{"compound": "rhombohedral aluminum oxide (Al2O3)", "space_group": "R3m", "system": "(11-20) slab, 7.5 Å thick film", "method": "LDA", "ionization potential [eV]": 6.87}
{"compound": "rock-salt PbSe(1 1 0) slab", "space_group": "Fm-3m", "system": "8.7 Å thick film", "method": "PBE", "ionization potential [eV]": 4.71}
{"compound": "monoclinic ordered In0.4Ga0.2Al0.4P(0 1 0) slab", "space_group": "Cm", "system": "6.0 Å thick film", "method": "WC", "ionization potential [eV]": 5.44}
{"compound": "Sc3InN4", "space_group": "R-3m", "system": "(11-20) surface, 8.0 Å film", "method": "PBE", "ionization potential [eV]": 3.70}
{"compound": "rhombohedral SeSnTeZn(11-20) slab", "space_group": "R3m", "system": "10.2 Å thick film", "method": "PBE", "ionization potential [eV]": 4.78}
{"compound": "trigonal ordered Cd0.5Zn0.5Se0.5Te0.5(11-20) slab", "space_group": "P3m1", "system": "8.7 Å thick film", "method": "PBEsol", "ionization potential [eV]": 5.52}
{"compound": "HP3-S2Si(1 1 0) slab", "system": "10.0 Å thick film", "method": "PBE", "ionization potential [eV]": 6.75}
{"compound": "aluminum nitride (AlN)", "system": "(10-10)-oriented film, ~8 Å thick, outermost Al replaced by Sc", "method": "PBE", "ionization potential [eV]": 3.62}
{"compound": "Cd2HgSeTe2", "space_group": "P3m1", "system": "(11-20) surface, 4.5 Å film", "method": "LDA", "ionization potential [eV]": 5.52}
{"compound": "trigonal Ge2S5Sc2", "space_group": "P-3m1", "system": "two-dimensional crystal, 2 ML", "method": "rev-vdW-DF2", "ionization potential [eV]": 6.19}
{"compound": "α-CsF2H(1 0 0) slab", "system": "9.2 Å thick film", "method": "HSE06@PBE", "ionization potential [eV]": 9.23}
{"compound": "Zn2SSe", "space_group": "R3m", "system": "(11-20) surface, 5.9 Å film", "method": "HSE06", "ionization potential [eV]": 6.53}
{"compound": "orthorhombic lithium gallium sulfide (LiGaS2)", "space_group": "Pmn2_1", "system": "(1 0 0) slab, 17.1 Å thick film", "method": "r²SCAN", "ionization potential [eV]": 6.27}
{"compound": "4H-SeZn(10-10) slab", "system": "3.4 Å thick film", "method": "LDA", "ionization potential [eV]": 6.03, "experiment": "SeZn (F-43m): ionisation energy = 6.7 eV (sum of band gap and electron affinity)"}
{"compound": "BiSbTe3", "system": "two-dimensional crystal", "method": "HSEsol", "ionization potential [eV]": 5.61}
{"compound": "YScAlN3", "space_group": "P3m1", "system": "(11-20) surface, 4.8 Å film", "method": "LDA", "ionization potential [eV]": 3.74}
{"compound": "tetragonal ordered Hf0.5Zr0.5S2(1 0 0) slab", "space_group": "I-4m2", "system": "5.1 Å thick film", "method": "HSE06@PBE", "ionization potential [eV]": 6.89}
{"compound": "cubic InN(1 1 0) slab", "system": "3.6 Å thick film", "method": "PBE", "ionization potential [eV]": 5.44}
{"compound": "trigonal ordered Cd0.5Zn0.5S(11-20) slab", "space_group": "P3m1", "system": "7.9 Å thick film", "method": "PBE+D3", "ionization potential [eV]": 6.19}
{"compound": "trigonal ordered AlP0.5As0.5(11-20) slab", "space_group": "P3m1", "system": "11.8 Å thick film", "method": "PBE", "ionization potential [eV]": 5.63}
{"compound": "argutite (GeO2)", "system": "(1 0 0) slab, 8.9 Å thick film", "method": "PBEsol", "ionization potential [eV]": 8.41}
{"compound": "CaC2-type BaO2(0 0 1) slab", "system": "10.3 Å thick film", "method": "PBE", "ionization potential [eV]": 4.41}
{"compound": "tetragonal In3P2Sb(1 0 0) slab", "space_group": "I-4m2", "system": "8.6 Å thick film", "method": "PBE", "ionization potential [eV]": 4.59}
{"compound": "cubic sodium lithium selenide (NaLiSe)", "space_group": "F-43m", "system": "(1 1 0) slab, 9.2 Å thick film", "method": "PBEsol", "remark": "doubtful: the cells may differ in a second way, such as a distortion that only some of them made, so their differences needn't come from the stated change", "ionization potential [eV]": 4.44}
{"compound": "trigonal AgGaSeTe(11-20) slab", "space_group": "P3m1", "system": "7.7 Å thick film", "method": "PBEsol", "remark": "doubtful: the cells may differ in a second way, such as a distortion that only some of them made, so their differences needn't come from the stated change", "ionization potential [eV]": 5.38}
{"compound": "HgZnSSe", "space_group": "P3m1", "system": "(11-20) surface, 8.1 Å film", "method": "HSE06@PBE", "ionization potential [eV]": 6.50}
{"compound": "ZnTe", "system": "(10-10) film, about 11 Å thick, with Se for the outermost Te", "method": "HSE06@PBE", "ionization potential [eV]": 5.92}
{"compound": "rhombohedral ordered Mo0.75W0.25SSe", "space_group": "R3m", "system": "two-dimensional crystal, layer count 1", "method": "HSE06", "remark": "doubtful", "ionization potential [eV]": 5.59}
{"compound": "monoclinic yttrium niobium oxide (YNbO4)", "space_group": "P2_1", "system": "(1 0 0) slab, 5.2 Å thick film", "method": "PBE0@PBE", "ionization potential [eV]": 8.37}
{"compound": "monoclinic ordered GaP0.4As0.6(0 1 0) slab", "space_group": "Cm", "system": "3.9 Å thick film", "method": "HSE06@PBE", "ionization potential [eV]": 5.74}
{"compound": "rhombohedral ordered Sn0.5Ge0.25Si0.25(11-20) slab", "space_group": "R3m", "system": "6.4 Å slab, dangling bonds saturated with H", "method": "LDA", "ionization potential [eV]": 4.62}
{"compound": "InGaAlAs3", "space_group": "P3m1", "system": "(11-20) surface, 10.4 Å film", "method": "LDA", "ionization potential [eV]": 5.23}